Computed values

compound; theory; remark; E_segr vs the same defect in bulk RhAl (<0 = bound) [eV]
diffusion of the pair of substitutional S and a vacancy on Al sites along the Σ5 (310)[001] symmetric tilt grain boundary in CsCl-type RhAl; DFT-PBEsol; not checked against measurements; -2.34